Within TASK, GaRbSbH (P3m1) (remark: doubtful) is found to have a m_h* (harmonic average over directions) of 0.157 m_0.

ZnAgAu2 (P4/mmm) (at 12 GPa) was studied in WC, where its atomic volume equals 15 Å3/atom.

Within mBEEF, AlNiCo2 (P4/mmm) (-2% [110] uniaxial strain) is found to have a magnetization M of 0.7 μB per atom.

Within DFT (LDA), Ca3BAsO3 (P63/mmc) is found to have a formation enthalpy of -2.6 eV atom⁻¹.

Within DFT-PBEsol, Ga4BAs5 (R3m) is found to have a softest optical mode frequency at q = 0 (negative if unstable) of 45.47 cm^-1.

Within DFT-PBEsol, TaZrYO6 (P42nm) (lattice fixed to that of ScZrTaO6) is found to have a theoretical energy band gap of 3.6 eV.

Mg2GaSi (Amm2) was studied in DFT (LDA), where its atomic volume equals 18 Å3/atom.

LiClF2 (R-3m) was studied in DFT-PBEsol, where its m_e* equals 0.93 m_0.

IrAgK2Cl6 (P-3m1) (+0.5% [1-100] uniaxial strain) was studied in DFT-HSE06, where its atomic volume equals 29 Å3/atom.

AlGa2B2N5 (Imm2) was studied in DFT (LDA) (remark: doubtful), where its m_e* equals 0.45 m_0.

Zn2Ag2Ca (I4/mmm) was studied in DFT-r2SCAN, where its bulk elastic modulus equals 65 GPa.

Within DFT-r2SCAN, Co5Si (P2/m) is found to have an atomic volume of 11 Å3/atom.